Pb2Sb2Te5 [P-3m1]; G0W0 with spin-orbit coupling; calculated band gap: 0.2 eV
CsBiHgSe3 [Cmcm]; r²SCAN+rVV10; calculated band gap: 1.4 eV
tetragonal CsFeAs [P4/nmm]; r²SCAN+rVV10; calculated band gap: 0.0 eV
RuGa15Bi8P8 [P1]; r²SCANh; calculated band gap: 0.0 eV
Ba2Ir3O8 [C2/m]; DFT-HSE06; calculated band gap: 1.4 eV
orthorhombic YMoO3 [Pnma]; DFT-HSE06; calculated band gap: 2.6 eV
orthorhombic Na2PtS2 [Cmc2_1]; DFT-HSE06; calculated band gap: 2.2 eV
tetragonal V2FeB2 [P4/mbm]; DFT-r2SCAN; calculated band gap: 0.0 eV
Sr3WN4 [Pmn21]; DFT-HSE06; calculated band gap: 3.1 eV
triclinic Be8SnSi7As4P12 [P1]; DFT-HSE06; calculated band gap: 1.6 eV
trigonal PbAc2I2 [P-3m1]; DFT-HSE06; calculated band gap: 0.7 eV
tetragonal Cu2InAlSe4 [I-4]; DFT-HSE06; calculated band gap: 1.5 eV
NbSiO4 [I41/a]; DFT-HSE06; calculated band gap: 2.9 eV
rhombohedral RbPO2NH [R-3]; DFT-HSE06; calculated band gap: 6.9 eV
La2ZnO4 [Pnma]; r²SCAN+D4; calculated band gap: 3.3 eV
orthorhombic K2MgSe2 [Ibam]; DFT-HSE06; calculated band gap: 3.4 eV